Simulation summary

- OH-terminated amorphous SiO2 (4.1 OH nm⁻²), ZrCl4 adsorbed on a full inhibitor layer of (dimethylamino)trimethylsilane (bound by SiMe3(NMe2) + H* → SiC3H9* + C2H7N; 2.8 per nm²), 1.45 nm² surface unit cell, gas-phase pressure of 10 Pa: transition-state theory on HSE06-D3(BJ)//r2SCAN+rVV10 (remark: not checked against measurements; one patch of a glass that a learned potential made; the slab has a lower form; with estimated vibrations) base-10 logarithm of the equilibrium fractional coverage of the intact adsorbate at 250 °C, without reactions -6.5